Simulation summary

We ran PBE+D2 on cubic Si7C (P-43m) and found that its N(E) within ~0.4 eV of EF is 0.081 states/eV per atom.
When the (001) tetragonal Cu2Co surface (I4/mmm) (5.5 Å film) is calculated with DFT (PBEsol), the magnetic moment is 0.56 μB/atom.